Calculated properties

crystal	system	functional	remark	result
a-SiO₂ functionalized with OH at 4.1 groups/nm²	C atom (in C6H16N, which has no bond to the surface; bonded to 2 H, N and C; one of 3 alike) of reacted NEt3 (turned into C6H16N (with H from the slab, with no bond to the surface)), 0.69 nm⁻² coverage	r2SCAN ΔSCF on r2SCAN+rVV10 geometries	not checked against measurements; one small patch, and a learned potential made the glass; the surface is metastable, as it has a lower form; other products may be lower	core-level C 1s binding-energy shift (relative to C bonded to 2 H, N and C in gaseous NEt3) 0.74 eV; initial-state part of the C 1s shift (relative to C bonded to 2 H, N and C in gaseous NEt3) 1.53 eV; final-state (screening) part of the C 1s shift (relative to C bonded to 2 H, N and C in gaseous NEt3) -0.79 eV
O(2×2)/Ru(0001) surface with hcp-site O at 1/4 ML coverage	C atom (in CF; bonded to F, and to 3 Ru of the surface) of reacted CF2 (split into CF (on Ru) and F (on Ru)), 0.99 nm⁻² coverage	PBEsol ΔSCF on r2SCAN+rVV10 geometries	not checked against measurements; other products may be lower	C 1s BE shift from C with 2 bonded F neighbors in CF₂ vapor (WF of the adsorbate-free surface added) -7.59 eV